First-principles data

1. YAuZnIn [F-43m]: r2SCAN colour CIELAB (L*) 84, colour CIELAB (a*) 2, colour CIELAB (b*) 4, colour CIELAB (C*) 4
2. YCuSn [P6$_3$/mmc]: r2SCAN colour CIELAB (L*) 74, colour CIELAB (a*) 6, colour CIELAB (b*) 14, colour CIELAB (C*) 16
3. CaScIn$_2$ [P4/mmm]: r2SCAN colour CIELAB (L*) 81, colour CIELAB (a*) -3, colour CIELAB (b*) 2, colour CIELAB (C*) 3
4. beta-MnB: r2SCAN colour CIELAB (L*) 80, colour CIELAB (a*) -1, colour CIELAB (b*) 5, colour CIELAB (C*) 6